Within one-shot HSE06 on r2SCAN+rVV10 orbitals and geometries, an unsupported 6-cation-layer Hf0.5Zr0.5O2 (101) slab cleaved from the tetragonal P42/nmc phase (indexed on a 3.6 × 3.6 × 5.2 Å cell, Hf and Zr in alternate planes, bare, doped with 1 Si for Hf per 45 Å² cell, dopants in the second cation layer) (remark: the same calculation in r2SCAN+rVV10 missed its lab check) is found to have a segregation energy, E(Si at this site) − E(Si at slab center) of -0.171 eV per Si. a free-standing (-111) film of 6 cation layers cut from monoclinic (P21/c) HfO2 (2×1 cell, bare, doped with 1 Si for Hf per 87 Å² cell, dopants in the second cation layer) was studied in LDA on r2SCAN+rVV10 geometries (remark: the same calculation in r2SCAN+rVV10 missed its lab check), where its segregation energy, E(Si at this site) − E(Si at slab center) equals -0.323 eV per Si. a substrate-free ZrO2 film with a thickness of 6 cation layers, cut parallel to the (100) plane of the polar Pca21 crystal (polar axis c, 1×2 cell, bare, doped with 1 Si for Zr per 51 Å² cell, dopants in the second cation layer) was studied in r2SCAN on r2SCAN+rVV10 geometries (remark: the same calculation in r2SCAN+rVV10 missed its lab check; includes the doped film's leaving its phase; includes the doped film's leaving its phase with the dopants in the middle), where its segregation energy, E(Si at this site) − E(Si at slab center) equals 0.011 eV per Si.